First-principles data

Cl on F's site in rutile MgF2 in P42/mnm was studied in hybrid DFT (HSE06) (remark: a further charge may be stable), where its lowest stable defect charge state equals 0.00 e. K at the C position (KC) in 4H-SiC (on the 2b site with 4 Si neighbours at a mean 1.88 Å) was studied in r2SCAN with HSE06 band edges (remark: a charge may not be stable), where its lowest stable defect charge state equals -2 e. Ir on Si's site in alpha-Si3N4 in P31c (on the 6c site with 4 N neighbours at a mean 1.74 Å) was studied in DD-RSH-CAM, where its lowest stable defect charge state equals -5 e. N at the O position (NO) in wurtzite BeO in P6$_{3}$mc was studied in DD-RSH-CAM (remark: a further charge may be stable; this method missed its lab check), where its lowest stable defect charge state equals -1 e. Gd at the Si position (GdSi) in Si$_{2}$CN$_{4}$ in Aea2 was studied in DD-RSH-CAM (remark: a further charge may be stable; this method missed its lab check), where its lowest stable defect charge state equals -1 e. Cu at the Zr position (CuZr) in ferroelectric orthorhombic ZrO$_{2}$ was studied in hybrid DFT (HSE06) (remark: this method missed its lab check), where its lowest stable defect charge state equals -3 e. Within hybrid DFT (HSE06), Sr at the Si position (SrSi) in GeSi$_{3}$ in P-4m2 (an ordered alloy, on the 2g site with 2 Si + 2 Ge neighbours at a mean 2.38 Å) (remark: a charge may not be stable; this method missed its lab check) is found to have a lowest stable defect charge state of -2 e. Within hybrid DFT (HSE06), Ga at the Zr position (GaZr) in HfZrO$_{4}$ in P-1 (an ordered alloy) (remark: a charge may not be stable; the carriers may be the host's own; a further charge may be stable; not checked against measurements) is found to have a lowest stable defect charge state of -3 e. An interstitial Ta atom (Ta$_\text{i}$) in zinc-blende GeSi in F-43m was studied in hybrid DFT (HSE06) (remark: a lower state may be missing; this method missed its lab check), where its lowest stable defect charge state equals -1 e. An interstitial Si atom (Si$_\text{i}$) in wurtzite CdSe was studied in r2SCAN+rVV10 with HSE06 band edges (remark: a lower state may be missing; a further charge may be stable), where its lowest stable defect charge state equals 0.00 e. Ir at the Si position (IrSi) in α-quartz SiO$_{2}$ in P3$_{2}$21 was studied in hybrid DFT (HSE06) (remark: a further charge may be stable), where its lowest stable defect charge state equals -4 e. An interstitial Mo atom (Mo$_\text{i}$) in ferroelectric LiNbO$_{3}$ in R3c was studied in DD-RSH-CAM (remark: a lower state may be missing; a further charge may be stable; this method missed its lab check), where its lowest stable defect charge state equals 0.00 e.